formula; symmetry; case; functional; remark; result
4H-SiC(000-1), with one H on each top C atom, after replacing 6.1 H per nm² by I; -; removal of one surface atom as SiI4(g), 0.98 nm² cell; r2SCAN+rVV10; "not checked against measurements; an upper bound; on the hexagonally stacked one of this polytype's two terraces"; lowest removal energy found among the sites, with any ligands supplied by the surface 4.33 eV
bare GaN(10-10); -; "surface N atom (bonded to 3 Ga, and to C of the adsorbate; level with the adsorbate-free surface's top heavy atom) beside intact adsorbed acetylacetone (enol), coverage 1.01 per nm²"; r2SCAN on r2SCAN+rVV10 geometries; at best metastable, as a reacted form is lower; "initial-state Bader charge of N (no core hole) -1.40 e; Bader charge on core-ionised N, counting the hole's positive charge -1.24 e"
InN; -; tantalum incorporated on the indium sublattice, charge +2, no free-carrier scattering, 1e20 defects/cm³, averaged over directions; r2SCAN + T-matrix and Boltzmann transport; this method missed its lab check on dopants that give free carriers; phonon thermal conductivity at room temperature with the defect's mass mismatch but unchanged force constants 82.5 W/(m·K)
lanthanum and molybdenum co-doped ZrO2, antipolar orthorhombic phase (Pbca), at 12.5% and 6.25% of cation sites, respectively; -; stress-free, one quasi-random Zr26La4Mo2O64 cell; HSE06 on r2SCAN+rVV10 geometries; not checked against measurements; energy relative to the polar orthorhombic Pca2_1 phase 13.9 meV per formula unit
H* on Si-terminated NiSi2(111) with Ni preadsorbed at a coverage of 15.6 nm⁻²; -; 1.15 nm² cell; rev-vdW-DF2; -; "shortest H-Ni distance (adsorbate H, surface Ni) 1.57 Å; shortest H-Si distance (adsorbate H, surface Si) 1.78 Å"
fluorinated (0001)-oriented alpha-phase Al2O3, fluorine areal density 10.2×10¹⁴ cm⁻²; -; ligand transfer F* + HCOOH → HCOO* + HF, which hands HCOO to a top Al atom (originally bonded to 2 O and 2 F), 1.37 nm² cell; transition-state theory on ωB97M-V//r2SCAN+rVV10; "r2SCAN+rVV10 missed its lab check on barriers; a lower path may exist; the starting site has a lower form"; "log10 of the first-order rate constant in s⁻¹ for reaction of the adsorbed reactant at 150 °C -1.0; log10 of the first-order rate constant in s⁻¹ for reaction of the adsorbed reactant at 250 °C 1.7; log10 of the first-order rate constant in s⁻¹ for reaction of the adsorbed reactant at 350 °C 3.6"
bare m-ZrO2(-111) surface; -; ligand transfer O* + COF2 → O-COF* + F*, which hands F to a top Zr atom (originally bonded to 6 O), 1.33 nm² cell; ωB97M-V//r2SCAN+rVV10; not checked against measurements; "pre-reaction adsorption energy, negative for a bound state -1.85 eV; reaction energy relative to the separated reactants, at the most favorable site found -3.12 eV"
clean Pt(111); -; ordered monolayer of the phosphonic acid C11H23O3P (R-PO(OH)2 → RPO3H* + ½ H2, R = undec-10-enyl), 4.28 molecules per nm², 2 per cell; rev-vdW-DF2; -; "number of gauche defects in the tails 0 per cell; mean number of surface anchoring bonds 2 per molecule; average O–Pt bond length (molecule–surface) 2.19 Å"
HfO2 in the polar orthorhombic Pca2_1 structure with Y replacing 12.5% and Ti replacing 6.25% of the cations, charge-balanced by vacancies on 3.12% of the O sites; -; stress-free, one quasi-random Hf26Y4Ti2O62 cell, uniform polarization reversal with the polar and spacer layers swapping roles; r2SCAN+rVV10; "this method missed its lab check; the polar phase is strongly distorted; real films switch at far lower fields"; "ideal coercive field from the steepest point of the switching energy profile, forward 13.5 MV/cm; E_c (intrinsic, max. path slope, backward) 5.1 MV/cm"
rupture of the silicon–carbon bond of the low-k organosilicate model compound Si(OH)3-CH3 by the HF2⁻ anion in an aqueous medium; -; 4 further explicit waters, etchant at 1 mol/L, associative path; DLPNO-CCSD(T)/CBS//B3LYP-D4 plus ωB97M-V/SMD solvation; "this method missed its lab check; the change with temperature is unreliable"; log10 k (Eyring, per bond, k in s⁻¹, 80 °C, 1 M etchant) -12.3
FeAl; Pm-3m; in tension along [110], other stresses relaxed; RPBE; past the first instability in r2SCAN; "Cauchy stress at 7.5% tensile strain 17.1 GPa; Cauchy stress at 10% tensile strain 21.4 GPa; Cauchy stress at 12.5% tensile strain 24.8 GPa; Cauchy stress at 15% tensile strain 27.7 GPa; Cauchy stress at 17.5% tensile strain 29.9 GPa; Cauchy stress at 20% tensile strain 31.5 GPa"
(0001)-oriented wurtzite Al0.67Sc0.33N sandwiched between bottom Pt(111) and top W(110) in short circuit; -; 8 cation planes thick, ordered alloy with zigzag chains of the rarer cation, fcc Pt and bcc W strained to fit the film, abrupt single-domain model, polarized away from the top interface, at the interface that the polarization points away from; r2SCAN+rVV10; "not checked against measurements; an electrode reconstructed"; "distance between the film's outermost cation plane and the first electrode plane 2.58 Å; electrode rumpling (first atomic layer) 0.26 Å; areal Bader charge density of the nearer half of the electrode 3.42 e/nm²; mean Bader charge on the outermost nitrogen atoms of the film -2.00 e; z(outermost N) − z(outermost cations) in the film (z pointing outward) 0.92 Å"
rutile TiO2; P42/mnm; Au on Ti's site, charge -3, atom: Ti with 6 O at 1.82 to 2.01 Å, 3.6 Å from the defect; PBEsol ΔSCF on r2SCAN geometries; "such values missed their lab check, which had only other elements; less sure, as charge may have moved towards the hole"; Ti 2p core-level binding energy shift from the defect-free crystal -0.75 eV
HfO2, tetragonal, S.G. P42/nmc, cation sites 6.25% Al and 6.25% P; -; stress-free, one quasi-random Hf28Al2P2O64 cell; HSE06 on r2SCAN+rVV10 geometries; "the same calculation in r2SCAN+rVV10 missed its lab check; the tetragonal cell is distorted, and is tetragonal only on average"; energy referenced to the monoclinic P2_1/c phase -14.5 meV per formula unit
an extra Ag atom in amorphous AlN; -; Fermi level at mid-gap; PBEsol on r2SCAN geometries; "not checked against measurements; a learned potential made the glass"; ground-state charge state 1 e
Ta2C; P-3m1; vacancy-assisted rhodium migration, on Ta's site, paired with a vacancy of Ta; r2SCAN; not checked against measurements; binding energy of the solute–vacancy pair (positive values mean binding) 0.68 eV
gaseous 1-methylcyclopentadiene (MeCpH); -; C atom (bonded to 2 H and 2 C), isolated molecule; CCSD(T) with a fixed core hole on r2SCAN+rVV10 geometries; -; C 1s core-level shift with respect to C bound to 4 H atoms in gaseous CH4 -0.14 eV
reaction TiI4* + SiCl3* → TiI3* + SiCl3I* on Si-terminated C49-TiSi2(021) (axes a < c < b); -; -; RPBE//rev-vdW-DF2; "the surface itself rearranges; the barrier may be too low, as DFT didn't follow the whole path"; energy barrier measured from the isolated adsorbed reactants 1.32 eV
isolated titanium adatom on the (110) surface of tungsten subjected to 1.5% tensile biaxial strain; -; -; PBEsol; the same calculation in r2SCAN+rVV10 missed its lab check on metal adatoms; E_ads (vs. isolated atom, negative = bound) -5.982 eV
α-cristobalite SiO2(101) with 4.9 single silanols per nm²; -; "band of the bend of OH bonded to Si (the lower in wavenumber of 2 such; one mode per cell) at the reacting site after the step Hf-O-H* + InMe3 → Hf-O-InMe2* + CH4 (earlier: HfCl4 binds at O-H and loses Cl as HCl, then H2O replaces the grafted group's Cl with OH, releasing HCl (three times)), 1.6 nm² cell"; r2SCAN+rVV10; "such values missed their lab check in r2SCAN+rVV10; the product may have lower forms"; harmonic frequency ω 1032 1/cm
Rh; Fm-3m; F randomly substituted for Rh, 2.9 per 100 lattice sites, atoms at rest, averaged over directions; PBEsol + Kubo-Greenwood; many defects may have changed form on relaxing; "electrical resistivity in the T → 0 limit 10.8 micro-ohm cm; residual resistivity per unit defect concentration 3.7 μΩ cm per % of sites"
Y_Hf defect in a Mo(110)/monoclinic HfO2(010)/Mo(110) capacitor (O excess of 5.6 nm⁻²); -; 10.5 Å from the electrode's outer plane at interface 2, in the monoclinic HfO2, at a site bonded to 7 O, 9.4×10¹³ per cm²; LAK; one site in one model; "q at E_F of the electrode -1 e; number of electrons donated to the metal gate by the defect, Bader partitioning -0.40; QTAIM atomic charge of Y 2.27 e"
Al2Pt; Fm-3m; fluorite-type structure, under a constant hydrostatic pressure of 4 GPa, in shear on (001) along [110], other stresses relaxed, stress and strain counted from the hydrostatic state; r2SCAN; past the first instability in r2SCAN; "separation of the neighboring aluminum atoms pulled apart most when sheared to 31.5% strain 3.527 Å; separation of the neighboring aluminum atoms pulled apart most when sheared to 35% strain 3.613 Å"
aqueous cleavage of the Si-O bond of SiF3-OSO2OH (a cluster model of SiO2 in sulfuric acid) by water (helped by H3PO4); -; 3 further explicit waters, etchant at 1 mol/L, associative path; ωB97M-V/SMD//B3LYP-D4; "this method missed its lab check; a lower path may exist"; Gibbs free energy of activation ΔG‡ at 25 °C for the greatest climb from the reactants or any previously reached minimum 28.1 kJ/mol